Compound	Symmetry	Theory	Formation enthalpy [eV/atom]
Ba31YO31N	R3m	r2SCAN0	-2.70